Simulation summary

B8 magnesium telluride, +2% (10-10) biaxial strain, out-of-plane dimension fixed
functional: GW (G₀W₀@PBE)
theoretical Eg: 1.63 eV
measured: unstrained MgTe (phase not stated): band gap 3.49 eV

HgTiNSb in P3m1
functional: LDA
theoretical Eg: 0.00 eV

Ga1 In1 Se2 in R3m, -1% (0001) biaxial strain
functional: PBE+D3(BJ)
theoretical Eg: 0.57 eV

Ga1 In2 P3 in I-4m2
functional: GW (G₀W₀@PBE)
theoretical Eg: 1.50 eV

HfSe2 (hafnium diselenide) in P42/nmc
functional: HSE06@PBE
theoretical Eg: 0.95 eV
measured: HfSe2 (phase not stated): band gap 1.13 eV (single crystal, 298 K, indirect, E perpendicular to c, optical transmission)

InGa4P5 in I-4
functional: r2SCAN
theoretical Eg: 1.96 eV

Na3 O3 Sb1 in I-43m
functional: PBE+D3(BJ)
theoretical Eg: 3.06 eV

Ge1 O8 Si2 Sn1 in Cmm2
functional: HSEsol
theoretical Eg: 3.95 eV

LiNbO3 in C2/m, +1% uniaxial strain along [010]
functional: LDA
theoretical Eg: 3.31 eV
measured: unstrained LiNbO3 (phase not stated): band gap 4.19 eV (6 K, indirect, optical absorption)

Cd1 Cu2 O4 Sn1 in P-3m1, pressure: 16 GPa
functional: PBE+U+D3(BJ)
theoretical Eg: 0.00 eV

CdPbAs2 in Aem2
functional: SCAN
theoretical Eg: 0.00 eV

CdZnS2 in P3m1
functional: BLYP
theoretical Eg: 1.28 eV

Al1 As2 Ga1 in Cm, uniaxially strained by -1.6% along [100]
functional: LDA
theoretical Eg: 0.91 eV

AgNbO3 (silver niobate) in Fd-3m
functional: HSE06
theoretical Eg: 2.41 eV
measured: AgNbO3 (phase not stated): band gap 2.7 eV

Ni3Ag3Sn2 in Amm2, -1% biaxial strain in the (001) plane
functional: AM05
theoretical Eg: 0.00 eV

C2 Si1 Sn1 in P63mc, uniaxial ε_[0001] = -1.5%, ε⊥ = 0
functional: GW (G₀W₀@PBE)
theoretical Eg: 1.79 eV

CsCaI2Br in Pmmm
functional: GW (G₀W₀@LDA)
theoretical Eg: 5.55 eV

S5 Ta2 in Pbam
functional: PBE
theoretical Eg: 0.53 eV

Cd1 O2 Pb1 in P4mm
functional: PBE0@PBE
theoretical Eg: 3.13 eV

S1 Se1 Zn2 in P3m1
functional: HSE06
theoretical Eg: 2.61 eV

Al1 As1 Ga1 N1 in P3m1, -1% (0001) biaxial strain
functional: PBE
theoretical Eg: 0.00 eV

Ba1 O1 Se1 Zn1 in Pm
functional: HSE03
theoretical Eg: 1.73 eV

Al3 As2 Sb1 in P3m1
functional: HSE06@PBE
theoretical Eg: 1.24 eV

Ba2 I2 O1 in Cmmm, uniaxially strained by -2% along [010]
functional: PBE
theoretical Eg: 2.70 eV

Fe1 Ir1 Ni2 in Pmm2, pressure: 6 GPa
functional: PBE
theoretical Eg: 0.00 eV

In2Ga2PAs3 in Pm
functional: PBEsol
remark: doubtful: the gap is so narrow that the bands may be crossed or inverted
theoretical Eg: 0.06 eV

gamma-tungsten trioxide, uniaxially strained by +1% along [010]
functional: PBEsol
theoretical Eg: 1.26 eV
measured: WO3 (P21/c): band gap 2.6 eV (n-type)

Be2 F6 Zn1 in C222, +2.4% (001) biaxial strain, out-of-plane dimension fixed
functional: HSE06@PBE
theoretical Eg: 8.36 eV

Co1 Ni2 Pd2 in R3m, at the lattice parameters of CoNi2Cu2
functional: AM05
theoretical Eg: 0.00 eV

Ge1 Si11 in P3m1
functional: HSE06
theoretical Eg: 1.12 eV

PtGeSeTe in P4/mmm
functional: SCAN
theoretical Eg: 0.00 eV

Sn2PbSi in P3m1, at 4.5 GPa
functional: PBE
theoretical Eg: 0.00 eV